Simulation summary

When Ni6Zn8Ga (R-3) is calculated with PBEsol, the elastic constant C33 is 264.4 GPa, the elastic constant C44 is 32.72 GPa, the νH is 0.353, the longitudinal sound velocity vl (polycrystalline) is 4.874 km s⁻¹, the aggregate shear-wave velocity VS is 2.322 km s⁻¹ and the θD^el is 328.2 K. We ran HSE06 on the (010) surface of RbGaP (C2/m) (9.9 Å film) and found that its electron affinity χ is 1.5 eV. When the point defect Br_Cl in a sheet of ScOCl (1 in 8) is calculated with rSCAN, the valence band maximum below the vacuum level is 8.3 eV. When CaSnZnCdO4 (Pm, monoclinic) is calculated with LDA (remark: doubtful: it includes the strain energy of another functional's geometry), the enthalpy of mixing ΔH_mix from the Pmm2 end members CaSnZn2O4 and CaSnCd2O4 is -39.27 meV/atom.